wurtz-stannite Ag2CdGeS4, Pb(Ge), 1 out of 4 | HISS | computed widest band gap in the vicinity of the Fermi level 1.905 eV | computed HOMO-LUMO energy gap ΔEHL 1.905 eV; vs expt.: undoped Ag2CdGeS4 (orthorhombic): band gap = 2.32 eV
Sc4N2Se3 in C2/m, neutral V(Sc) (3-fold site), periodic cell with 27 atoms | r2SCAN+rVV10 | computed widest band gap in the vicinity of the Fermi level 0.691 eV | computed HOMO-LUMO energy gap ΔEHL 0.000 eV
CaTeO4 in Pbcn, S(O) (next to 2 Te), 1 out of 32 | mBJ | computed widest band gap in the vicinity of the Fermi level 4.156 eV | computed HOMO-LUMO energy gap ΔEHL 4.156 eV
SrTiSi2O7 in Cmcm | DFT-LDA | computed widest band gap in the vicinity of the Fermi level 3.751 eV | computed HOMO-LUMO energy gap ΔEHL 3.751 eV
In4GaAlN6 in R3, neutral V(N) (next to 1 Ga and 3 In), periodic cell with 24 atoms | HSE06 hybrid DFT | computed widest band gap in the vicinity of the Fermi level 1.715 eV | computed HOMO-LUMO energy gap ΔEHL 0.000 eV
Hf2ZrTiO8 in Pm, N(O) (site 7 of 8), 12.5% N-doped | HSE06 hybrid DFT | computed widest band gap in the vicinity of the Fermi level 1.496 eV | total magnetization of the cell 1 Bohr magnetons | largest on-site spin moment 0.558 Bohr magnetons
GaAl3P4 in Pmm2, neutral Ga vacancy, under -0.75% of biaxial strain in the (100) plane ({110} on the underlying cubic axes), 32-atom cell | HSE06 hybrid DFT (remark: doubtful: the moment doesn't fit the electron count, so bands are partly filled on this k-mesh) | computed widest band gap in the vicinity of the Fermi level 1.186 eV | computed HOMO-LUMO energy gap ΔEHL 0.000 eV | total magnetization of the cell 1.498 Bohr magnetons | largest on-site spin moment 0.258 Bohr magnetons
half-Heusler TiPtGe in F-43m | LAK | computed widest band gap in the vicinity of the Fermi level 1.176 eV | computed HOMO-LUMO energy gap ΔEHL 1.176 eV
NaLiNb2Se4 in P-3m1 | HSE06 hybrid DFT | computed widest band gap in the vicinity of the Fermi level 0.982 eV | computed HOMO-LUMO energy gap ΔEHL 0.982 eV
Cu2ZnGeTe4 in I-4, B(Ge), 1 out of 4 | HSE06 hybrid DFT (remark: doubtful) | computed widest band gap in the vicinity of the Fermi level 0.660 eV
InRhF6 in R-3 | B1WC | computed widest band gap in the vicinity of the Fermi level 3.512 eV | computed HOMO-LUMO energy gap ΔEHL 3.512 eV
FePO4 in C2221 | GGA-PBEsol (remark: not the ground state) | computed widest band gap in the vicinity of the Fermi level 1.221 eV | computed HOMO-LUMO energy gap ΔEHL 1.221 eV